Simulation summary

Pt2Cu3Ga2 [R3m], on the lattice of Pt2Cu3Al2 | PBEsol | density of electronic states g(E) within roughly 0.2 eV on either side of the Fermi level: 0.402 states/eV per atom
Fe₂Rh₅Si [Pbam] | HSE06 | atomic volume: 13.3 Å^3/atom
CoPd₅ [R32], -3% biaxial strain in the (0001) plane | MEAM (force field) | ΔE vs. the undeformed cell: 38.89 meV atom⁻¹ | mean in-plane stress (negative in compression): -16.42 GPa
Zr₆CN₄O [C2], +3% biaxial strain in the (001) plane | r2SCAN | density of electronic states g(E) within roughly 0.4 eV on either side of the Fermi level: 0.301 states/eV per atom | ΔE vs. the undeformed cell: 29.89 meV atom⁻¹ | mean in-plane stress (negative in compression): 12.51 GPa
Sc8Si2N2Se3S [C2/m] | r2SCAN | density of electronic states g(E) within roughly 0.4 eV on either side of the Fermi level: 0.306 states/eV per atom
ZrTlAl₂ [P4/mmm] | MACE-MPA-0 (machine-learned potential) | lowest optical phonon frequency at Γ (imaginary shown as negative): 101.6 cm-1
TaNi₆Cd [P4/mmm] | BEEF-vdW | R at 589 nm: 62.75 % | index of refraction n for 589 nm light: 3.073 | imaginary refractive index (589 nm): 4.051 | index of refraction n for 193 nm light: 1.277 | imaginary refractive index (193 nm): 1.850
Sc₂Ni₃MnGe₄ [P4̄m2] | PBEsol+DMFT | largest paramagnetic-state d-shell local moment at long times: 2.235 μB | instantaneous d-shell moment (maximum over sites): 2.796 μB